First-principles data

[ωB97M-V/SMD//B3LYP-D4] third activated complex of the reaction in which an aqueous HF2⁻ ion breaks the tantalum–oxygen bond of the Ta2O5 model compound TaO(OH)2-OTaO(OH)2, 4 further explicit waters, etchant at 1 mol/L, a path on which the metal first binds the new group; at this point: 2 H transfers: Ta-O Wiberg bond order (bond to the leaving group) = 0.67, intrinsic atomic orbital charge on the central Ta = 1.96 e, intrinsic atomic orbital charge on the leaving O = -0.85 e